First-principles data

We ran HSE on a (100)-oriented surface of Ba2ZrTiO6 [Fm-3m] (outermost layer Ba2O2, subsurface ZrTiO4, from the bulk band edges) and found that its electron affinity is 0.31 eV. When a (0001)-oriented surface of Ba4HfRu3O12 [R-3m] (outermost layer 3 O, subsurface Ba and Ru, from the bulk band edges) is calculated with r²SCAN, the electron affinity is 3.95 eV. We ran r²SCAN on a (012)-oriented surface of 4M-yttrium fluoroselenide (outermost layer F, subsurface Se, from the bulk band edges) and found that its electron affinity is 3.39 eV. We ran r²SCAN on a (101)-oriented surface of stannite copper cadmium germanium selenide [I-42m] (outermost layer half a plane of Cd, subsurface Se, from the bulk band edges) and found that its electron affinity is 4.73 eV. When a (110)-oriented surface of GeSiS3 [P21/c] (outermost layer Ge, subsurface 2 S, from the bulk band edges) is calculated with r²SCAN+rVV10, the electron affinity is 3.42 eV. When the (010) surface of SrGeO3 [P-1] (ending in 3 O over 2 Sr, from the bulk band edges) is calculated with r²SCAN, the electron affinity is 2.00 eV. When a (110)-oriented surface of BaZrGeO5 [C2/c] (outermost layer O, subsurface Ba, from the bulk band edges) is calculated with HSE, the electron affinity is 2.81 eV. When a (101)-oriented surface of Ag2Ti2P2S11 [Pnma] (outermost layer 2 S, subsurface AgS3, from the bulk band edges) is calculated with r²SCAN+rVV10, the electron affinity is 4.95 eV. When the (10-1) surface of TbO(OH) [P21/m] (ending in H over O, from the bulk band edges) is calculated with r²SCAN (remark: 4f levels left out), the electron affinity is 1.11 eV. We ran r²SCAN on a (11-1)-oriented surface of bismuth niobate [C2/c] (outermost layer O (out of BiO), subsurface Bi (out of BiO) and O, from the bulk band edges) and found that its electron affinity is 3.66 eV. When the (100) surface of Bi14Mo5O36 [C2] (ending in O over BiO, from the bulk band edges) is calculated with r²SCAN, the electron affinity is 3.81 eV. When a (111)-oriented surface of Pb2(HF2)(PF6)F2 [P-1] (outermost layer 3 F, subsurface PbF, from the bulk band edges) is calculated with r²SCAN+rVV10, the electron affinity is 2.43 eV. When a (010)-oriented surface of CsSbSe2 [P21/c] (outermost layer half a plane of Se, subsurface Sb, Se, Cs, Cs, Se, Sb, 2 Se and Sb, from the bulk band edges) is calculated with HSE, the electron affinity is 4.00 eV. We ran r²SCAN on the (001) surface of Ba2CuWO6 [I4/mmm] (ending in half a plane of Ba over O, from the bulk band edges) and found that its electron affinity is 1.84 eV. When a (012)-oriented surface of La3CuO6 [P2/m] (outermost layer O, subsurface O and LaO, from the bulk band edges) is calculated with HSE, the electron affinity is 4.17 eV. We ran HSE on a (100)-oriented surface of SrPt2S4 [P21/m] (outermost layer S, subsurface S and 2 Pt, from the bulk band edges) and found that its electron affinity is 4.33 eV. We ran HSE on a (10-10)-oriented surface of La3CoAlS7 [P63] (outermost layer S, subsurface 2 Co, from the bulk band edges) and found that its electron affinity is 4.35 eV. When the (100) surface of defect chalcopyrite ZnGa2Te4 [I-4] (ending in 2 Te over ZnGa2, from the bulk band edges) is calculated with HSE, the electron affinity is 4.20 eV. When a (100)-oriented surface of perovskite yttrium scandate (outermost layer 2 O, subsurface YO, from the bulk band edges) is calculated with HSE, the electron affinity is 0.73 eV. When a (11-20)-oriented surface of BaAlSiH [P3m1] (outermost layer BaAlSiH, subsurface BaAlSiH, from the bulk band edges) is calculated with r²SCAN, the electron affinity is 2.89 eV. We ran r²SCAN on a (100)-oriented surface of Cd2ZnO3 [Imm2] (outermost layer Cd2ZnO3, subsurface Cd2ZnO3, from the bulk band edges) and found that its electron affinity is 5.56 eV. When the (10-10) surface of BaMg2Bi2 [P-3m1] (ending in half a plane of Ba over MgBi, from the bulk band edges) is calculated with r²SCAN+rVV10, the electron affinity is 1.92 eV. We ran r²SCAN+rVV10 on a (101)-oriented surface of TlCdBr3 [Pnma] (outermost layer Br, subsurface Tl, from the bulk band edges) and found that its electron affinity is 3.51 eV. When a (100)-oriented surface of Zn3Mo2O9 [P21/m] (outermost layer 2 O, subsurface O, Zn and Mo, from the bulk band edges) is calculated with HSE, the electron affinity is 3.62 eV. We ran HSE on a (001)-oriented surface of YIrO4 [P21/c] (outermost layer O, subsurface Y, from the bulk band edges) and found that its electron affinity is 4.29 eV. When a (100)-oriented surface of ordered In0.5Al0.5P [P-4m2] (outermost layer AlP, subsurface InP, from the bulk band edges) is calculated with r²SCAN, the electron affinity is 3.77 eV. We ran HSE on a (100)-oriented surface of Cs3MnF7 [P4/mbm] (outermost layer Cs, subsurface F, from the bulk band edges) and found that its electron affinity is 3.05 eV. When the (100) surface of Ba2SrSb2 [P21/c] (ending in Sr over Sb, from the bulk band edges) is calculated with HSE, the electron affinity is 1.98 eV. When a (10-10)-oriented surface of Na3Ca3AlP4 [P63mc] (outermost layer Ca, subsurface 2 Na, from the bulk band edges) is calculated with HSE, the electron affinity is 0.89 eV. When the (102) surface of Ba2YFe3O8 [P4/mmm] (ending in half a plane of FeO over Ba, from the bulk band edges) is calculated with HSE, the electron affinity is 2.65 eV. When a (110)-oriented surface of inverse spinel nickel aluminate [P4122] (outermost layer Al, subsurface 2 O, from the bulk band edges) is calculated with HSE, the electron affinity is 1.12 eV. When a (110)-oriented surface of ordered Ga0.2Al0.8Sb [Imm2] (outermost layer half a plane of Ga, subsurface Sb, from the bulk band edges) is calculated with HSE, the electron affinity is 3.41 eV.